First-principles data

crystal; space group; theory; remark; result
C14H8N2; P21; r2SCAN+rVV10; doubtful: this method may have relaxed the cell to another structure than the given one; hole conductivity effective mass (directional harmonic mean) 2.939 m_0
FeCo3Au3; R3m, rhombohedral; DFT-PBEsol; -; atomic volume 13.8 Å^3/atom